Calculated properties

- plutonium dodecaboride (#225): r²SCAN N(E) within ~0.4 eV of EF 0.149 states/eV per atom, spin polarisation of the electronic states near the Fermi level 13.43 %, maximum local spin moment 4.468 μ_B
- ordered AlP0.25As0.75 (#156), substitutional Si impurity at the As site (Si_{As}) (site 2 of 3), 1 of 12 replaced: r²SCAN+D4 (remark: doubtful: the moment doesn't fit the electron count, so bands are partly filled on this k-mesh) net spin magnetisation per cell 0.555 μ_B, maximum local spin moment 0.130 μ_B